PET-OMat-S (machine-learned potential) run on MoS2Se6W3 [P3m1, no. 156], neutral S-on-Se antisite (site 3 of 6), 36-atom cell, μi = μi(pure element) (remark: doubtful: it includes the strain energy of another functional's geometry) finished: defect formation energy = -0.5 eV
r²SCAN run on Sr4PtAu3As4 [P63/mmc], neutral O interstitial, 24-atom cell, from the pure elements (remark: doubtful: it includes the strain energy of another functional's geometry) finished: defect formation energy = -2.4 eV
PET-OMat-S (machine-learned potential) run on AlInN3Sc [P3m1, no. 156], neutral interstitial H, 24-atom cell, μi = μi(pure element) finished: defect formation energy = 1.6 eV
GGA-PBEsol run on CdO2Zn [P3m1, no. 156], neutral interstitial Li, 36-atom cell, μi = μi(pure element) finished: defect formation energy = -1.6 eV
PET-MAD-S 1.6 (machine-learned potential) run on pseudocubic CdIn2Se4, neutral In-on-Cd antisite, 28-atom cell, μi = μi(pure element) finished: defect formation energy = 0.0 eV
r²SCAN run on AlGa4InP6 [P1, no. 1], neutral In interstitial, 24-atom cell, μi = μi(pure element) (remark: doubtful: it includes the strain energy of another functional's geometry) finished: defect formation energy = 3.9 eV
GGA-PBEsol run on spinel MgGa2O4 [Fd-3m], neutral Mg-on-Ga antisite, 28-atom cell, from the pure elements finished: defect formation energy = 0.8 eV
PET-OMat-S (machine-learned potential) run on Si4TaW [Cmmm, no. 65], neutral missing Ta atom, 36-atom cell, μi = μi(pure element) finished: defect formation energy = 3.8 eV